Computed values

## Ca2LaRu2O7 (space group Cmc21)
r2SCAN+rVV10 results
atomic volume: 12.5 A^3/atom

## monoclinic yttrium(III) selenide (Y$_{2}$Se$_{3}$) (space group C2/m, No. 12)
HSE results
calculated smallest valence-to-conduction band separation at the same k-point: 2.53 eV

## tetragonal FeNi$_{2}$Rh (space group P4/mmm, No. 123), (221) slab
r²SCAN results
workfunction: 4.54 eV

## orthorhombic Rb$_{3}$AsSe$_{4}$ (space group Pnma, No. 62), (001) slab, slab: large
the study of adsorption in HSE06+D4 (starting from r2SCAN's structures) results
E$_{ads}$(H) from HSE06+D4: 0.61 eV